DFT results

formula; symmetry; case; functional; remark; magnetic moment [Bohr magnetons per atom]
Nb2VAu9; P-3m1; -; TM; doubtful: a missing or small moment may come from starting with too little spin, or none; 0.3
Ba2CrSbO6; Fm-3m; -; TASK; -; 0.3
Na2AuCoO4; Cm; +1.5% biaxial strain in the (100) plane; WC; -; 0.0
TiNb2Mn3; P4/mmm; +0.5% uniaxial strain along [100]; r²SCAN+rVV10; -; 0.1
MnV2; I41/amd; -; SCAN; doubtful; 0.5
InNiBi; F-43m; on the lattice of InNiSb; PBEsol; -; 0.0
V2FePd5; I4/mmm; on the lattice of Co2FePd5; HSEsol; doubtful: the run may have ended in a false, metastable or unconverged electronic or spin state; 0.5
LaCoNiP2; I-4m2; -1% biaxial strain in the (001) plane; HSE12; doubtful: it relaxed to a cell whose proportions differ from the given one's by over 8%; 0.4